DFT results

Crystal; Symmetry; System; Functional; Result
AgAu2O4; I4_1/a; absolute temperature 600 K; DFT (r2SCAN); "κL 7.1 W/m·K; κL (isotopically pure) 7.1 W/m·K; lattice thermal conductivity κL for 100 nm grains 4.9 W/m·K; lattice heat diffusivity 2.4 mm²/s; isochoric volumetric heat capacity 2.99 MJ/(m³ K); heat-capacity-weighted phonon–phonon linewidth in per cent of frequency 1.9"
MnV2Se4; C2/m; absolute temperature 600 K; DFT (r2SCAN); "κL 2.1 W/m·K; κL (isotopically pure) 2.1 W/m·K; lattice thermal conductivity κL for 100 nm grains 1.8 W/m·K; lattice heat diffusivity 1.0 mm²/s; isochoric volumetric heat capacity 2.03 MJ/(m³ K); heat-capacity-weighted phonon–phonon linewidth in per cent of frequency 3.1"
NiCoGeO4; Imma; absolute temperature 300 K; r2SCAN+U; "κL,a 28 W/m·K; lattice thermal conductivity along [010] 30 W/m·K; phonon thermal conductivity parallel to c 28 W/m·K"
CoFeTa4O12; Cmmm; absolute temperature 300 K; r2SCAN+U; "κL 6.1 W/m·K; κL (isotopically pure) 6.1 W/m·K; lattice thermal conductivity κL for 100 nm grains 4.3 W/m·K; lattice heat diffusivity 2.2 mm²/s; isochoric volumetric heat capacity 2.74 MJ/(m³ K); heat-capacity-weighted phonon–phonon linewidth in per cent of frequency 3.2"